DFT results

When Ca2NiGa (space group R3m) is calculated with r2SCAN+rVV10, the interband part of Im ε(ω) at a photon energy of 3 eV is 3.9 and the interband part of Im ε(ω) at a photon energy of 5 eV is 2.7.

When Ta₁₅W (space group Pm3̄m, No. 221) is calculated with DFT (r2SCAN), the interband part of Im ε(ω) at a photon energy of 3 eV is 15 and the interband part of Im ε(ω) at a photon energy of 5 eV is 15.

We ran DFT (r2SCAN) on Ir₂SnSb (space group Pmc2₁, No. 26) and found that its interband part of Im ε(ω) at a photon energy of 3 eV is 13 and its interband part of Im ε(ω) at a photon energy of 5 eV is 12.

We ran DFT (r2SCAN) on V₆MoAl (space group Pm3̄, No. 200) and found that its interband part of Im ε(ω) at a photon energy of 0.5 eV is 143, its interband part of Im ε(ω) at a photon energy of 0.75 eV is 102, its interband part of Im ε(ω) at a photon energy of 1 eV is 78, its interband part of Im ε(ω) at a photon energy of 1.25 eV is 56, its interband part of Im ε(ω) at a photon energy of 1.5 eV is 43 and its interband part of Im ε(ω) at a photon energy of 2 eV is 27.